DFT results

Ba3Pt3In intermetallic (space group C2/m) | r2SCAN | mean Bader basin volume (Ba) 27.9 Å³ | mean Bader basin volume (Pt) 32.3 Å³ | mean Bader basin volume (In) 22.1 Å³
gadolinium aluminum carbide (GdAl3C3) (space group P63/mmc) | r2SCAN (remark: metallic, and in good metals electrons carry most of the heat) | bulk over shear modulus 1.16 | longitudinal sound speed 8.29 km/s | transverse sound speed 5.24 km/s | mean sound speed 5.77 km/s | Debye temperature 737 K | minimum lattice thermal conductivity 1.9 W/(m K)
Ca5Pt2Ga intermetallic (space group I4/mcm) | r2SCAN | field gradient Vzz (Ga) 1.13 ×10²¹ V/m² | field gradient's asymmetry (Ga) 0.00 | quadrupole coupling size (Ga) 4.68 MHz | highest NQR line (Ga) 2.34 MHz
manganic fluoride (MnF3) (space group P-1) | r2SCAN+U | elastic constant (C45) 0.2 GPa | elastic constant (C46) -6.3 GPa | elastic constant (C56) 3.6 GPa